Crystal & Space group & Case & Theory & Remark & Result & experimental value \\
\hline
SnAg2SrO4 & No. 139 & - & r2SCAN & - & heat of formation -1.3 eV atom⁻¹ & - \\
CoO2 & Pa-3 & double counting: following, kelvin: 600 & PBEsol+DMFT at 600 K & - & DMFT magnetic-ion character of the band-edge states (lesser of the two edge values, 0 if there is no gap or a broad band defines it) 85 % & - \\
InZr2SiN5 & P21/c & - & r2SCAN & - & ρ 5.95 g/cm3; ΔE vs. competing phases 57 meV per atom; cohesion energy 5.94 eV atom⁻¹ & - \\
Sn3Sb4 & No. 215 & - & G₀W₀@HSE06 with spin-orbit coupling & - & E_inv (G0W0, negative for inverted bands) 0.88 eV; energy margin of the topological classification (G0W0) 0.88 eV; lasting inversion energy E_inv at the G_0W_0 level 0.88 eV & - \\
Zr3O & No. 180 & (20-23) slab & PBEsol & - & specific surface energy 1.9 J/m^2 & - \\
AlGa3N4 & No. 121 & - & the Wannier-Mott model (on r²SCAN's masses and permittivity) & by the Wannier-Mott model & calculated exciton binding energy included in the optical gap 0.08 eV & - \\
Cu12Fe17RuO40 & P-1 & - & r2SCAN & - & heat of formation -1.3 eV atom⁻¹ & - \\
Y2NbS5 & Pnnm & - & r²SCAN+rVV10 & - & heat of formation -1.9 eV atom⁻¹ & - \\
LaSmSiO5 & I4/mmm & - & r2SCAN & - & ρ 6.49 g/cm3; ΔE vs. competing phases 229 meV per atom & LaSmSiO5 (P21/c): density = 6.1 g/cm³ (solid solution) \\
Sr3Er2Ru12O36 & Pm & - & HSE06 & 4f levels left out & calculated band-gap energy 1.4 eV & - \\
BiTl9Te6 & No. 87 & (110) slab & r²SCAN+rVV10 & - & specific surface energy 0.3 J/m^2 & - \\
CoNi2B2 & C2/m & - & r2SCAN & - & largest atomic magnetic moment 0.64 μ_B; Js 0.00 T; magnitude of the spin polarization at the Fermi level 0.00 %; energy of the lowest non-ferromagnetic order relative to the ferromagnetic state -9 meV per magnetic atom & - \\
CuAuTa2Se5 & P21/m & - & r²SCAN+rVV10 & - & total magnetic moment per atom 0.0 μB/atom & - \\
InCuCa2 & No. 11 & - & r2SCAN & - & atomic volume 27 Å3/atom & - \\
Ag2Zn3SiAs4 & Pmma & - & r2SCAN & - & atomic volume 20 Å3/atom & - \\
silver aluminum ditelluride (AgAlTe2) & No. 122 & - & HSE06's gap, shifted by Allen-Heine-Cardona theory (r²SCAN) and a learned potential's expansion (of a structure that only it relaxed) & - & 300 K electronic band gap with lattice vibrations treated in r²SCAN 1.95 eV & - \\